{"formula": "NiRh2Zn3", "sg": "P4/mmm", "xc": "r2SCAN", "electrical resistivity at 300 K [μΩ cm]": 5.8}
{"formula": "Ti₃WMo₂B₄", "sg": "Amm2", "xc": "r2SCAN", "electrical resistivity at 300 K [μΩ cm]": 16.4}
{"formula": "Zr₃NiC", "sg": "Cmcm", "xc": "r2SCAN", "electrical resistivity at 300 K [μΩ cm]": 45.7}
{"formula": "Zr₂AgCd", "sg": "P4mm", "xc": "r2SCAN", "electrical resistivity at 300 K [μΩ cm]": 24.8}
{"formula": "NaBa4Cd3", "sg": "P4/mmm", "xc": "r2SCAN", "electrical resistivity at 300 K [μΩ cm]": 68.0}
{"formula": "ZrTaN", "sg": "P4/nmm", "xc": "r2SCAN", "electrical resistivity at 300 K [μΩ cm]": 20.6}
{"formula": "Pd₆AlSe₂", "sg": "I4mm", "xc": "r2SCAN", "electrical resistivity at 300 K [μΩ cm]": 80.0}
{"formula": "Zr₃TaC₄", "sg": "Pm-3m", "xc": "r2SCAN", "electrical resistivity at 300 K [μΩ cm]": 20.4}